Computed values

Ir in Fm-3m, No. 225, Mn-C pair (Mn on Ir's site and interstitial C), 108-site supercell, pair separation 2.05 Å, 4 common host neighbors, C coordinated by 5 Ir
functional: r²SCAN
shortest C-Ir interatomic distance: 2.01 Å